Calculated properties

Formula & Space group & Method & Energy of formation [eV/atom] & measured \\
\hline
RbYCuBr$_{6}$ & P1, #1 & r²SCAN+rVV10 & -1.50 & - \\
LaCu$_{5}$ & F-43m, #216 & r2SCAN & -0.09 & LaCu5 (P6/mmm): formation enthalpy -75.7 kJ/mol (298 K) \\